First-principles data

formula & symmetry & functional & remark & energy of mixing ΔE$_{mix}$ (reference states: Sc$_{2}$Hf$_{2}$Ir$_{3}$ and Sc$_{2}$Ti$_{2}$Ir$_{3}$, both in space group R$\bar{3}$m) [meV per atom] \\
\hline
Hf1 Ir3 Sc2 Ti1 & Cm & LDA & doubtful: it includes the strain energy of another functional's geometry & 10.74 \\